At the DFT-PBEsol level, orthorhombic InZnNO(010) surface (space group Pmc21) (17.4 Å thick film) shows a surface formation energy of 1.6 J/m². At the DFT (r2SCAN) level, rhombohedral Cd3BeS2Te2(11-20) surface (space group R3m) (6.3 Å thick film) shows a surface formation energy of 0.3 J/m². At the MS-B86bl level, tetragonal Sn2InAg(110) surface (space group P4/mmm) (4.7 Å thick film) (remark: doubtful: it includes the strain energy of another functional's geometry) shows a surface formation energy of 0.5 J/m². According to DFT (r2SCAN), orthorhombic ordered Hg0.5Zn0.5S(100) surface (space group Pmn21) (9.8 Å thick film) has a surface formation energy of 0.3 J/m². According to r2SCAN+rVV10, the (100) surface of Rh2PdSn (space group I4/mmm) (8.1 Å film) (remark: doubtful: it includes the strain energy of another functional's geometry) has a surface formation energy of 2.0 J/m². At the hybrid DFT (HSE06) level, rhombohedral Al2Ga2BAs5(11-20) surface (space group R3m) (3.9 Å thick film) shows a surface formation energy of 0.5 J/m². According to hybrid DFT (HSE06), tetragonal Cu2Pd(001) surface (space group I4/mmm) (4.5 Å thick film) (remark: doubtful: it includes the strain energy of another functional's geometry) has a surface formation energy of 1.4 J/m². At the OFR2 level, the (001) surface of La3Pt2Si4 (space group C2/m) (8.3 Å film) (remark: doubtful: it includes the strain energy of another functional's geometry) shows a surface formation energy of 1.2 J/m².